Calculated properties

formula	space group	functional	result
HfSbZr	P4/nmm, no. 129	r2SCAN meta-GGA	electrons per atom (filled shells, Sb 5p) 3.6; band centre from the Fermi level (filled shells, Sb 5p) -3.97 eV
erbium gallium garnet (Er3Ga5O12)	-	r2SCAN meta-GGA	electrons per atom (filled shells, Er 5d) 1.1; band centre from the valence band top (filled shells, Er 5d) -2.43 eV; electrons per atom (filled shells, Ga 4s) 0.5; band centre from the valence band top (filled shells, Ga 4s) -5.10 eV; electrons per atom (filled shells, Ga 4p) 0.8; band centre from the valence band top (filled shells, Ga 4p) -3.01 eV
α-PbO2-type zinc fluoride	-	r2SCAN meta-GGA	elastic constant (C11) 135 GPa; elastic constant (C12) 94.0 GPa; elastic constant (C13) 94.8 GPa; elastic constant (C22) 150 GPa; elastic constant (C23) 82.0 GPa; elastic constant (C33) 166 GPa
CoFe2Rh	P4/mmm, no. 123	r2SCAN meta-GGA	log moment slope with log volume 0.39; hydrostatic bulk modulus 203 GPa
Cs4PbS12U3	Im-3m, no. 229	r2SCAN+rVV10	formation energy -1.4 eV per atom
FeLi6N4	P42/nmc, no. 137	r2SCAN shifted to the HSE06 gap	refractive index at 589 nm (across c) 2.99; refractive index at 589 nm (along c) 2.52
BaIn2Mg3	C2/m, no. 12	r2SCAN meta-GGA	shear modulus 16.4 GPa; Young's modulus 42.5 GPa; Poisson ratio 0.30; density 4.18 g/cm³; hydrostatic bulk modulus 35.2 GPa; universal anisotropy index 2.4
As2Cu4Eu	R-3m, no. 166	r2SCAN meta-GGA	absorption of a small sphere in water (400 to 700 nm) 14 μm²/μm³; absorption of a small sphere in water (700 to 1350 nm) 6.6 μm²/μm³